- C6Cl4S4 (space group No. 14): mBEEF hole mass (harmonic mean over directions) 3.176 m_e
- lead mercury telluride (Pb3HgTe4) (space group No. 123): DFT (PBEsol) bulk modulus 46 GPa
- Ta-Pd compound TaPd7 (space group No. 225): rSCAN (remark: doubtful: it includes the strain energy of another functional's geometry) energy of formation -0.3 eV per atom
- YLu2Ag3 (space group P4/mmm): SevenNet-l3i5 (machine-learned potential) bulk modulus 71 GPa
- Mn-Ni compound Mn4Ni5 (space group No. 139), biaxial ε_∥ = +3%, (001) plane: MEAM (force field) (remark: not the ground state) energy relative to the unstrained cell 11.13 meV/atom, mean in-plane stress, positive in tension 4.931 GPa
- beta-cristobalite SiO2 (space group No. 122), biaxial ε_∥ = +1.2%, (100) plane: GLLB-SC mean electron mass 0.61 electron masses [expt.: SiO2 (amorphous): electron mass = 0.5 m_e (film, tunnelling effective mass, thermally grown thin oxide, Fowler-Nordheim tunnelling)]
- tantalum osmium silver oxide (TaOsAgO6) (space group No. 149), biaxial ε_∥ = -2%, (0001) plane: r2SCAN meta-GGA lattice constant a 5.123 Å, lattice constant c 4.921 Å, density 8.536 g/cm³, mean distance to the nearest neighbour 1.990 Å, shortest distance from Ag to its first shell of neighbours 2.322 Å, longest distance from Ag to its first shell of neighbours 2.322 Å
- Mn5CuGe2 (space group Amm2): HSE06 hybrid DFT net moment 2.5 μB per atom